Simulation summary

VW6O12 [R-3]
functional: HSE
calculated smallest valence-to-conduction band separation at the same k-point: 1.02 eV

(021) Sc6O5 surface [C2/m]
functional: r²SCAN
electron work function: 3.1 eV

Cs2BiVO6 [Pnma], temperature: 300
functional: Boltzmann equation in PBEsol
average lattice thermal conductivity at 300 K from the Boltzmann transport equation (PBEsol): 0.64 W/(m·K)
PBEsol Boltzmann-transport lattice thermal conductivity κl along the lowest-κ direction at 300 K: 0.31 W/(m·K)
ratio of highest to lowest directional lattice thermal conductivity at 300 K from the Boltzmann transport equation with PBEsol: 3.46
average fractional linewidth Γ/ω at T = 300 K from the phonon BTE with PBEsol force constants: 7.69 %
relative contribution of phonon coherences to the lattice thermal conductivity at 300 K (BTE, PBEsol): 35.17 %

CaPb4Te5 [I4/m], temperature: 600, bands: hse06, carriers: holes, doping: 19
functional: strained cells' levels (r2SCAN, without spin-orbit coupling)
deformation potential constant for holes: 1.9 eV

ordered Ge0.75Si0.25 [P-4m2]
functional: HSE
calculated smallest valence-to-conduction band separation at the same k-point: 1.18 eV

NaMg3NbAs4 [P-43m], temperature: 600, bands: hse06, carriers: holes, doping: 19
functional: r2SCAN's bands fitted to HSE06's (with spin-orbit coupling)
electronic band gap used (HSE06 hybrid functional, spin-orbit effects included): 1.88 eV

Li2Rh3Si5 [P4/mnc]
functional: a learned potential, on a structure that the potential relaxed and DFT didn't
mean atomic volume of the structure optimised with a machine-learned potential and not with DFT: 14.69 Å3/atom
MLIP formation energy (MLIP-relaxed structure, no DFT relaxation): -0.483 eV/atom
energy relative to competing phases from a machine-learning potential, on a geometry optimized with the potential but not with DFT: 113 meV atom⁻¹

Bi2OSe2 [P4/nmm]
functional: r²SCAN
magnetic moment: 0.0 Bohr magnetons per atom

Be12SiB6 [Pmm2]
functional: r²SCAN
color coordinate difference a* − b*: 14

TlCu3O2 [F-43m]
functional: r2SCAN+U
shear modulus μ: 4 GPa
Young's modulus E: 11 GPa

MgS2O6Cl2 [P-3]
functional: optB86b-vdW
magnetic moment: 0.0 Bohr magnetons per atom

BaSe2 [C2221], temperature: 600, bands: hse06, carriers: electrons, doping: 19
functional: AMSET without the carriers' screening of phonons (r2SCAN's bands fitted to HSE06's, with spin-orbit coupling)
POP share of the total electron scattering rate at 600 K (pure crystal): 87 %
Fröhlich scattering rate for electrons in the pristine material at 600 K: 253.3 per ps
electron conductivity σn at 600 K (10¹⁹ electrons/cm³, AMSET): 28 S/cm
n-type Seebeck coefficient S (10¹⁹ cm⁻³, 600 K, AMSET): -498 uV/K